Calculations on a Zn atom (with a share of the trapped electrons; neighbours O at 1.94, 2.11 and 2.11 Å; nearest metal In at 2.57 Å; 3.01 Å from the defect) at interstitial H (charge -1; as a hydroxyl; nearest metals Ga at 2.4 Å, Zn at 2.5 Å, Ga at 2.7 Å, In at 2.9 Å and Zn at 3.0 Å) in low-density a-InGaZnO4 model with ρ = 5.53 g·cm⁻³ with r2SCAN ΔSCF (remark: not checked against measurements; a learned potential made the glass; metals trap two of the electrons, and in HSE06 such forms are almost never as stable as charge +1; includes a lasting rearrangement of the glass; without the cell's charged background, about 0.2 eV higher per unit of positive charge) yield a Zn 2p XPS binding energy shift vs. the mean over Zn atoms in the defect-free film of -0.19 eV.